{"compound": "monoclinic Ga2CrS4", "space_group": "C2/m", "method": "HSE06", "calculated least direct gap [eV]": 0.90}